DFT results

Calculations on the (331) surface of NbW3 [Fm-3m] with r2SCAN+rVV10 yield a surface energy of 3.9 J/m².
With r2SCAN+rVV10, we obtain for trigonal Na25Bi3O18 [P-3] a volume of 15 Å³ per atom.
With HSE06 with independent particles, at long wavelengths, we obtain for orthorhombic MgCdO2 [Pna21] (wavelength: 193) a long-wave refractive index by independent particles on HSE06's bands of 1.82 and a long-wave birefringence by independent particles on HSE06's bands of 0.022.
Calculations on tetragonal MgZnSi2P4 [I-4] with r2SCAN+rVV10 yield a density of 2.83 g/cm³, an energy above competing phases of 17 meV/atom and a cohesive energy of 3.85 eV/atom.